DFT results

According to RPBE on rescaled r2SCAN geometries, interstitial I in Ni2Al3 (P-3m1) (I takes a site of Al and pushes that atom out, under 1 bar each of HI and H2, if no compound forms) (remark: not checked against measurements; the lowest interstitial has a host atom off its site, which may take a high barrier to reach; in the undisturbed crystal it would dissolve less, bind to vacancies much more strongly and perhaps move faster) has a log10 of the equilibrium concentration of dissolved I in atoms per host atom at 100 °C of -65.0, a log10 of the equilibrium concentration of dissolved I in atoms per host atom at 400 °C of -38.1 and a log10 of the equilibrium concentration of dissolved I in atoms per host atom at 800 °C of -25.5. According to r2SCAN+rVV10 on rescaled r2SCAN geometries, an I_i center in Ni3Al (trinickel aluminide) (Pm-3m) (I on the Al site with the host atom pushed off it, p(HI) = p(H2) = 1 bar, assuming no compound formation) (remark: not checked against measurements; run without spin, though r2SCAN would give the crystal moments; the lowest interstitial has a host atom off its site, which may take a high barrier to reach; in the undisturbed crystal it would dissolve less, bind to vacancies much more strongly and perhaps move faster; the small cell strains the interstitial, raising its energy) has a log10 of the equilibrium concentration of dissolved I in atoms per host atom at 100 °C of -91.6, a log10 of the equilibrium concentration of dissolved I in atoms per host atom at 400 °C of -52.5 and a log10 of the equilibrium concentration of dissolved I in atoms per host atom at 800 °C of -34.3.